{"compound": "NbMo₆ intermetallic", "space_group": "R3̄, no. 148", "system": "(101̄0) facet, 3.4 Å thin film", "method": "HSE06", "calculated band gap [eV]": 0.00}
{"compound": "cesium magnesium bromide (Cs₂MgBr₄)", "space_group": "I4/mmm, no. 139", "method": "revPBE0", "calculated band gap [eV]": 5.60}
{"compound": "Si₂C", "space_group": "I4̄m2, no. 119", "system": "(100) facet, 4.9 Å thin film", "method": "MS0", "calculated band gap [eV]": 0.00}
{"compound": "RhZnSb", "space_group": "F-43m", "system": "(110) surface, 8.6 Å film", "method": "LDA", "calculated band gap [eV]": 0.00}